DFT results

We ran DFT (PBE) on Au1 Ga1 O2 (space group P6$_3$/mmc) and found that its lattice constant a is 3.053 Å, its lattice constant c is 12.44 Å, its density is 9.882 g/cm³ and its mean distance to the nearest neighbour is 2.047 Å.

When ordered Mg$_{0.5}$Zn$_{0.5}$O (space group P3m1) is calculated with DFT (PBEsol), the lattice constant a is 3.267 Å, the lattice constant c is 5.130 Å, the density is 4.261 g/cm³, the mean distance to the nearest neighbour is 1.973 Å, the shortest distance from Mg to its first shell of neighbours is 1.965 Å and the longest distance from Mg to its first shell of neighbours is 1.989 Å.

When Al1 As1 In1 P1 (space group P3m1) ((0001) in-plane biaxial strain of -1%) is calculated with DFT (PBEsol), the lattice constant a is 4.038 Å, the lattice constant c is 6.730 Å, the density is 4.329 g/cm³, the mean distance to the nearest neighbour is 2.427 Å, the shortest distance from In to its first shell of neighbours is 2.510 Å and the longest distance from In to its first shell of neighbours is 2.628 Å.

When P1 Pb1 Sb1 Zn2 (space group P4mm) (under 4 GPa) is calculated with r2SCAN meta-GGA, the lattice constant a is 3.923 Å, the lattice constant c is 7.639 Å, the density is 6.930 g/cm³, the mean distance to the nearest neighbour is 2.639 Å, the shortest distance from P to its first shell of neighbours is 2.500 Å and the longest distance from P to its first shell of neighbours is 2.500 Å.